LAK on r2SCAN geometries gives Si3Ge (P-4m2) with Al on 2.08% of the Si sites (7.5×10²⁰ cm⁻³) (ordered alloy, periodic array of neutral dopants, site beside 2 Si and 2 Ge, at the undoped r2SCAN lattice, site symmetry mm2, no spin-orbit coupling) (remark: not checked against measurements) a theoretical Eg (undoped host) of 0.929 eV.
r2SCAN predicts that a Ga atom (neighbours O at 1.82, 1.85 and 1.87 Å; H at 1.59 Å; nearest metal Zn at 3.03 Å; 1.59 Å from the defect) at an O vacancy holding one H (charge -1; as H on metal; the missing O was bonded to 1 In, 1 Ga and 2 Zn; nearest metals In at 1.9 Å, Ga at 1.9 Å, Zn at 2.4 Å, Zn at 2.4 Å and Zn at 3.4 Å) in amorphous In-Ga-Zn-O (In:Ga:Zn = 2:1:3) (remark: not checked against measurements; a learned potential made the glass; it may ionize in a larger cell; metals trap two of the electrons, and in HSE06 such forms are almost never as stable as charge +1; without the cell's charged background, about 0.2 eV higher per unit of positive charge; with the core hole its sign may differ) has a Ga 1s binding energy shift in the initial-state approximation, relative to the Ga mean in the pristine film of 0.38 eV and a defect-induced initial-state shift in the Ga 1s binding energy of the same atom of 0.30 eV.
HSE06 gives interstitial Cl in 1T-HfS2 (space group P-3m1) (remark: a lower state may be missing; this method missed its lab check) a q_min (lowest stable charge state) of -1 e.
PBEsol predicts that Y-substituted perovskite SrHfO3 (1 Y_Hf + 1 H_i per 8 f.u.) (lowest in energy of the arrangements tried, cell shape and volume relaxed, space group P1) (remark: not checked against measurements) has a lowest zone-center optical phonon frequency of the 41-atom cell without LO-TO splitting of 58 cm^-1 and a frequency of the highest zone-center optical mode (41 atoms per cell, no LO/TO splitting) of 2709 cm^-1.